[PBEsol on HSE06 geometries] SiO2 on a 4H-SiC(11-20) substrate, O vacancy (charge 0; 4.4 Å into the amorphous SiO2 from the interface; nearest its centre are Si at 1.3 Å, Si at 1.3 Å and O at 2.0 Å) in a stack (remark: atoms' shifts narrowly missed their lab check; one small model of the interface): initial-state Si 2p binding-energy shift caused by the defect (mean over 2 atoms 1.3 Å from the defect's centre) = -0.04 eV, initial-state O 1s binding-energy shift caused by the defect (one atom 2.0 Å from the defect's centre) = 0.13 eV, initial-state O 1s binding-energy shift caused by the defect (one atom 2.3 Å from the defect's centre, the lower in value of 2 sorts there) = 0.08 eV, initial-state O 1s binding-energy shift caused by the defect (one atom 2.3 Å from the defect's centre, the higher in value of 2 sorts there) = 0.22 eV, initial-state O 1s binding-energy shift caused by the defect (one atom 2.4 Å from the defect's centre) = 0.03 eV, initial-state O 1s binding-energy shift caused by the defect (one atom 2.6 Å from the defect's centre) = -0.02 eV